First-principles data

According to r2SCAN on HSE06 geometries, Ta in an interstitial position in baddeleyite-type HfO2 (charge 0, spin 1/2, about C1 symmetry, nucleus: O with 4 Hf at 2.11 to 2.26 Å, 3.29 Å from the atom with the most spin) has a ¹⁷O NQCC of -1.00 MHz and a net unpaired spin inside the atomic Voronoi polyhedron of 0.050 electrons. According to r2SCAN on HSE06 geometries, a defect pair of Ga at the Si position and H in an interstitial position in quartz (SiO2) in P3221, #154 (charge -1, spin 1/2, about C1 symmetry, nucleus: O with 2 Si at 1.60 Å, 2.89 Å from the atom with the most spin) (remark: this charge is never the stable one) has a ¹⁷O NQCC of -5.54 MHz and a net unpaired spin inside the atomic Voronoi polyhedron of 0.092 electrons.